{"compound": "(2×1)-reconstructed bare diamond(100) surface with unbuckled dimers", "system": "C atom (bonded to 2 O and C, and to C of the surface) of intact adsorbed acetic acid, coverage 0.99 per nm²", "method": "HSE06 ΔSCF on r2SCAN+rVV10 geometries", "remark": "not checked against measurements; a lower magnetic state wasn't used; at best metastable, as a reacted form is lower", "C 1s CLS vs. the C site with 2 O and one C as bonded neighbors in gas-phase AcOH [eV]": -2.35}
{"compound": "hydroxylated m-HfO₂(1̄11) slab with 2.3 singly coordinated and 2.3 bridge-bonded OH groups per nm² of surface", "system": "C atom (in C11H19O2; bonded to 3 H and C; one of 6 alike) of reacted 2,2,6,6-tetramethyl-3,5-heptanedione (enol) (split into C11H19O2 (on Hf) and H (on O)), coverage 0.57 per nm²", "method": "HSE06 ΔSCF on r2SCAN+rVV10 geometries", "remark": "not checked against measurements; other products may be lower", "core-level C 1s binding-energy shift (relative to C bonded to 3 H and C in gaseous Hthd, a mean over 6 such atoms) [eV]": -0.44}
{"compound": "(101) face of alpha-cristobalite SiO₂ carrying 4.9 hydroxyls per square nanometre as single silanols", "system": "C atom (in C12H34N4Zr; bonded to 3 H and N; C-N 1.46 Å; one of 3 alike) of reacted Zr(NEtMe)4 (turned into C12H34N4Zr (with H2 from the slab, on O)), coverage 0.61 per nm²", "method": "r2SCAN ΔSCF on r2SCAN+rVV10 geometries", "remark": "not checked against measurements; other products may be lower", "shift in C 1s binding energy from C bonded to 3 H and N in gas-phase Zr(NEtMe)4 (mean over 4 atoms) [eV]": 0.30, "initial-state part of the C 1s shift (relative to C bonded to 3 H and N in gaseous Zr(NEtMe)4, a mean over 4 such atoms) [eV]": 0.93, "final-state (screening) part of the C 1s shift (relative to C bonded to 3 H and N in gaseous Zr(NEtMe)4, a mean over 4 such atoms) [eV]": -0.63}
{"compound": "hydroxylated monoclinic ZrO2(-111), with 4.5 bridging OH per nm²", "system": "C atom (bonded to 2 H and 2 C; one of 2 alike) of intact adsorbed BuOH, coverage 0.75 per nm²", "method": "r2SCAN ΔSCF on r2SCAN+rVV10 geometries", "remark": "not checked against measurements; a bond of the surface opens", "core-level C 1s binding-energy shift (relative to C bonded to 2 H and 2 C in gaseous BuOH, a mean over 2 such atoms) [eV]": -0.49, "initial-state part of the C 1s shift (relative to C bonded to 2 H and 2 C in gaseous BuOH, a mean over 2 such atoms) [eV]": 0.58, "final-state (screening) part of the C 1s shift (relative to C bonded to 2 H and 2 C in gaseous BuOH, a mean over 2 such atoms) [eV]": -1.07}
{"compound": "gaseous 1,2,4-triazole", "system": "C atom (bonded to H and 2 N; C-N 1.32 to 1.36 Å), isolated molecule", "method": "all-electron r2SCAN ΔSCF on r2SCAN+rVV10 geometries", "C 1s CLS relative to C coordinated to 4 H in an isolated CH₄ molecule [eV]": 1.26}
{"compound": "(0001)-oriented hexagonal La₂O₃ with a hydroxylated surface carrying 10.0 OH sites per nm²", "system": "C atom (in C6H17HfN2O; bonded to 3 H and C; one of 2 alike) of the adsorbed product of the step O-Hf(NEtMe)3* + H2O → O-Hf(NEtMe)2(OH)* + HNEtMe (earlier: Hf(NEtMe)4 binds at O-H and loses NEtMe as HNEtMe), coverage 0.83 per nm²", "method": "r2SCAN ΔSCF on r2SCAN+rVV10 geometries", "remark": "not checked against measurements; one of several forms of this termination; the surface is metastable, as it has a lower form; the product may have lower forms; a little less sure, as it converged slowly", "C 1s CLS (ref.: C bonded to 3 H and 1 C in gaseous Hf(NMeEt)4) [eV]": -1.42, "C 1s core-level shift, final-state (screening) term, referenced to C bound to 3 H and C in gaseous TEMAH [eV]": -0.68}
{"compound": "α-Al₂O₃ (0001) (hydroxylated, bridging OH: 15.3 nm⁻²)", "system": "C atom (in a molecule with no bond to the surface; bonded to 3 H and C; one of 4 alike) of intact adsorbed Si(OEt)4, coverage 0.73 per nm²", "method": "r2SCAN ΔSCF on r2SCAN+rVV10 geometries", "remark": "not checked against measurements", "ΔEB(C 1s) versus C bonded to 3 H and C in Si(OEt)4 vapour [eV]": -0.81, "initial-state part of the C 1s shift (relative to C bonded to 3 H and C in gaseous Si(OEt)4) [eV]": 0.01, "final-state (screening) part of the C 1s shift (relative to C bonded to 3 H and C in gaseous Si(OEt)4) [eV]": -0.82}
{"compound": "bare, unpassivated (101̄0) GaN", "system": "C atom (in C4H10AlO; bonded to 3 H and C; one of 2 alike) of reacted AlMe2(OiPr) (split into C4H10AlO (on Ga and N) and CH3 (on Ga)), coverage 1.01 per nm²", "method": "PBEsol ΔSCF on r2SCAN+rVV10 geometries", "remark": "not checked against measurements; other products may be lower", "C 1s XPS chemical shift vs. C bonded to 3 H and one C in gaseous Me2Al(OiPr) [eV]": -0.60}
{"compound": "adsorbate-free W (110) facet", "system": "C atom (bonded to H and 2 C, and to 3 W of the surface) of intact adsorbed Ru(EtCp)2, coverage 0.88 per nm²", "method": "PBEsol ΔSCF on r2SCAN+rVV10 geometries", "remark": "not checked against measurements; partly dissociated, with a bond stretched by over 18%", "carbon 1s core-electron binding energy plus the adsorbate-free surface's work function, relative to C bonded to H, 2 C and Ru in gas-phase bis(ethylcyclopentadienyl)ruthenium(II) (1.43, 1.43 and 2.18 Å from its heavy neighbours) [eV]": -0.33}
{"compound": "(0001)-oriented β-Si₃N₄ with surface concentrations of 6.0 × 10¹⁴ NH₂/cm² and 6.0 × 10¹⁴ NH/cm²", "system": "C atom (in a molecule with no bond to the surface; bonded to 3 H and C) of intact adsorbed Si(nPr)(OMe)3, coverage 0.67 per nm²", "method": "r2SCAN ΔSCF on r2SCAN+rVV10 geometries", "remark": "not checked against measurements", "core-level C 1s binding-energy shift (relative to C bonded to 3 H and C in gaseous Si(nPr)(OMe)3) [eV]": -1.05, "initial-state part of the C 1s shift (relative to C bonded to 3 H and C in gaseous Si(nPr)(OMe)3) [eV]": -0.13, "final-state (screening) part of the C 1s shift (relative to C bonded to 3 H and C in gaseous Si(nPr)(OMe)3) [eV]": -0.92}
{"compound": "Ru(0001) slab with an ordered (2×2) overlayer of O adatoms in threefold hcp positions (¼ monolayer)", "system": "C atom (bonded to N and 3 C; one of 2 alike) of intact adsorbed SiH2(NHtBu)2, coverage 0.57 per nm²", "method": "PBEsol ΔSCF on r2SCAN+rVV10 geometries", "remark": "not checked against measurements; at best metastable, as a reacted form is lower", "core-level C 1s binding-energy shift (relative to C bonded to N and 3 C in gaseous SiH2(NHtBu)2, after adding the adsorbate-free surface's work function) [eV]": -0.42}
{"compound": "Si(100)-(2×1):Cl with Cl–Si–Si–Cl dimers", "system": "C atom (in C4H11O3P; bonded to 3 H and C) of reacted BuPO3H2 (bonded to the surface, from which Cl came loose), coverage 0.42 per nm²", "method": "PBEsol ΔSCF on r2SCAN+rVV10 geometries", "remark": "not checked against measurements; other products may be lower", "core-level C 1s binding-energy shift (relative to C bonded to 3 H and C in gaseous BuPO3H2) [eV]": -0.46}
{"compound": "hydroxylated wurtzite ZnO(0001) surface with 5.6 OH per nm² in bridge sites", "system": "C atom (bonded to H and 2 C; one of 3 alike) of intact adsorbed pyridine, coverage 0.92 per nm²", "method": "r2SCAN ΔSCF on r2SCAN+rVV10 geometries", "remark": "not checked against measurements; the slab has an unscreened polarization field; a bond of the surface opens; less sure, as electrons probably drifted into a level that the hole pulls down", "core-level C 1s binding-energy shift relative to C bonded to H and 2 C in gaseous pyridine, a mean over 3 such atoms [eV]": -1.31, "final-state (screening) part of the C 1s shift (relative to C bonded to H and 2 C in gaseous pyridine, a mean over 3 such atoms) [eV]": -1.43}
{"compound": "Si₀.₅Ge₀.₅(100)-p(2×2) (clean, asymmetric-dimer model)", "system": "C atom (bonded to H, 2 C and Hf; one of 5 alike) of intact adsorbed HfCp(NMe2)3, coverage 0.82 per nm²", "method": "PBEsol ΔSCF on r2SCAN+rVV10 geometries", "remark": "not checked against measurements; one random arrangement of the alloy; partly dissociated, with a bond stretched by over 18%; at best metastable, as a reacted form is lower", "C 1s core-level shift with respect to C bound to H, 2 C and Hf in gas-phase CpHf(NMe2)3 [eV]": -0.17}
{"compound": "SiO₂ on (11̄00)-oriented SiC (4H polytype)", "system": "C atom (bonded to 1 H at 1.10 Å and 3 Si at 1.89 Å; bonded to the added H; 3.0 Å into the 4H-SiC from the interface) at interstitial H (charge +1; 2.1 Å into the 4H-SiC from the interface) in a stack", "method": "r2SCAN ΔSCF on HSE06 geometries", "remark": "atoms' shifts narrowly missed their lab check; one small model of the interface", "ΔEB(C 1s) relative to the mean EB inside the 4H-SiC without the defect [eV]": 1.29}
{"compound": "bare Pd(111)", "system": "C atom (bonded to 3 C and Ru) of intact adsorbed Ru(EtCp)2, coverage 0.95 per nm²", "method": "PBEsol ΔSCF on r2SCAN+rVV10 geometries", "remark": "not checked against measurements; partly dissociated, with a bond stretched by over 18%", "core-level C 1s binding-energy shift (relative to C bonded to 3 C and Ru in gaseous Ru(EtCp)2, after adding the adsorbate-free surface's work function) [eV]": -0.01}